1. cubic C (Fd-3m), germanium–vacancy pair, charge +1, spin 1/2, about C2h symmetry, nucleus: C with 4 C at 1.54 to 1.56 Å, 2.46 Å from the atom with the most spin, mean of 2 alike: PBEsol on HSE06 geometries isotropic ¹³C hyperfine coupling constant 7.67 MHz, anisotropic ¹³C HFC A_aniso (A∥ = A_iso + 2A_aniso) 2.15 MHz, local spin population from Voronoi analysis 0.015 electrons
2. 4H-SiC (P63mc), S on C's site next to Ti on Si's site, 4H polytype, charge +1, spin 1/2, on the quasi-cubic site of C and the quasi-cubic site of Si, about Cs symmetry, nucleus: C with 3 Si at 1.83 to 1.87 Å and 1 Ti at 1.97 Å, 1.97 Å from the atom with the most spin: HSE06 (remark: not fully relaxed) isotropic ¹³C hyperfine coupling constant -9.04 MHz, anisotropic ¹³C HFC A_aniso (A∥ = A_iso + 2A_aniso) 0.77 MHz, local spin population from Voronoi analysis -0.011 electrons, s-orbital spin population in the atom's PAW sphere -0.002 electrons, Np↑ − Np↓ in the atom's PAW sphere -0.014 electrons